First-principles data

[r2SCAN+SOC] Nb2NiS4Se2, nanosheet: average DOS within approximately ±0.4 eV of the Fermi level = 0.176 states/eV per atom
[r2SCAN+SOC] ZnIr2Hf (Fm-3m), neutral Hf vacancy defect, simulation box of 32 atoms (remark: doubtful): average DOS within approximately ±0.4 eV of the Fermi level = 0.306 states/eV per atom
[r2SCAN+SOC] tungsten diarsenide (C2/m): average DOS within approximately ±0.4 eV of the Fermi level = 0.372 states/eV per atom
[DFT-LDA] Zr3S3Se2Te (P3m1), substitutional P on the Se site (site 2 of 2), 25% P doping: average DOS within approximately ±0.4 eV of the Fermi level = 0.249 states/eV per atom
[r2SCAN meta-GGA] AgPdY2 (P4/mmm): average DOS within approximately ±0.4 eV of the Fermi level = 0.659 states/eV per atom
[DFT (PBEsol)] LaCu4Al8 (C2/m), Zn substituting for Al (14-fold site), 1 in 16: average DOS within approximately ±0.4 eV of the Fermi level = 0.273 states/eV per atom
[DFT (PBEsol)] Ni6PtFe (P-6m2): average DOS within approximately ±0.4 eV of the Fermi level = 1.232 states/eV per atom, degree of spin polarisation around EF = -57.74 %, max. atomic spin moment ms = 2.918 μB
[vdW-DF-cx] NiCoTaSi3 (R3m): average DOS within approximately ±0.4 eV of the Fermi level = 0.267 states/eV per atom
[optB88-vdW] GaPtMo6 (Pm-3), neutral Ga-on-Mo antisite defect, simulation box of 32 atoms: average DOS within approximately ±0.4 eV of the Fermi level = 0.723 states/eV per atom
[PBEsol+SOC] vanadium dioxide (Cmcm): average DOS within approximately ±0.4 eV of the Fermi level = 0.462 states/eV per atom, max. atomic spin moment ms = 1.643 μB, maximum absolute local orbital moment = 0.048 μB
[mBEEF] Ti5Ta (P-62m): average DOS within approximately ±0.4 eV of the Fermi level = 1.349 states/eV per atom
[DFT-LDA] Sn2Ni3Sc2 (R3m), neutral Sc vacancy defect (13-fold site), simulation box of 28 atoms: average DOS within approximately ±0.4 eV of the Fermi level = 0.719 states/eV per atom
[MS-B86bl] Pt3Si (Pnma), Zn substituting for Pt (site 2 of 2), 1 in 24: average DOS within approximately ±0.4 eV of the Fermi level = 0.338 states/eV per atom
[vdW-DF-C09] AgCu4NiIr (Cm): average DOS within approximately ±0.4 eV of the Fermi level = 0.708 states/eV per atom
[rMGGAC] HfZrTaTe2Se4 (Cm): average DOS within approximately ±0.4 eV of the Fermi level = 0.378 states/eV per atom
[r2SCAN+D3(BJ)+SOC] Al2Sc6CO (Fm-3m), substitutional Zn on the Al site, 1 of 8 replaced: average DOS within approximately ±0.4 eV of the Fermi level = 0.418 states/eV per atom